Computed values

According to DFT (r2SCAN), the (100) face of orthorhombic TiTaMo₄ [#65] has a work function of 4.54 eV.

According to rev-vdW-DF2, the (001) face of tetragonal Ta₅Re₂Se₂ [#139] has a work function of 4.52 eV.

According to DFT (r2SCAN), the (101̄0) face of hexagonal Ti₃O [#194] has a work function of 3.76 eV.

According to DFT (r2SCAN), the (112) surface of Ta3NbSi2 [Cmmm] has a work function of 4.15 eV.

According to DFT (r2SCAN), the (110) face of tetragonal TiHgGa₂ [#123] has a work function of 4.48 eV.

At the DFT (r2SCAN) level, the (111) surface of YHfAu5 [P4/nmm] shows a work function of 4.11 eV.

According to r2SCAN+rVV10, the (110) surface of VMnP [P4/nmm] has a work function of 4.23 eV.

According to r2SCAN+rVV10, the (010) face of orthorhombic Y₃Ge₅Br [#63] has a work function of 3.31 eV.

According to DFT (PBEsol), the (001) face of tetragonal LaRuIrSi₂ [#119] has a work function of 2.13 eV.

At the DFT (r2SCAN) level, the (10-12) surface of Nb10Ge7 [P-31m] shows a work function of 3.86 eV.

At the r2SCAN+D4 level, the (001) face of tetragonal Ta₅SeS₂ [#129] shows a work function of 3.65 eV.

At the DFT (r2SCAN) level, the (061) face of orthorhombic Ir₂CuB [#63] shows a work function of 4.86 eV.

At the r2SCAN+rVV10 level, the (114) face of tetragonal SnTe₃ [#123] shows a work function of 4.70 eV.

According to DFT (r2SCAN), the (010) face of monoclinic MgHfZr₄N₆ [#12] has a work function of 2.03 eV.

According to DFT (r2SCAN), the (210) face of tetragonal VW₄Ge₂Si [#140] has a work function of 4.60 eV.

According to DFT (r2SCAN), the (112̄2) face of hexagonal CsTi₂TaS₆ [#193] has a work function of 4.22 eV.

At the DFT (r2SCAN) level, the (101̄6) face of hexagonal Mn₃Co₂As₅ [#194] shows a work function of 4.53 eV.

At the DFT (LDA) level, the (100) surface of Zr2ZnN [C2/m] shows a work function of 3.56 eV.

At the DFT (PBEsol) level, the (010) face of orthorhombic VCoB₃ [#63] (nonmagnetic calculation) shows a work function of 5.16 eV.

At the DFT (r2SCAN) level, the (100) face of orthorhombic Ac₃BC₂N [#63] shows a work function of 1.89 eV.

According to DFT (r2SCAN), the (001) face of monoclinic Hf₄AsN₄Te [#10] has a work function of 4.57 eV.

According to DFT (r2SCAN), the (101̄2) face of trigonal Th₂O₂S [#164] has a work function of 2.54 eV.

At the r2SCAN+rVV10 level, the (001) surface of MoAs2S [P-1] shows a work function of 4.67 eV.

According to DFT (r2SCAN), the (001) surface of Fe3GaB [C2/m] has a work function of 4.61 eV.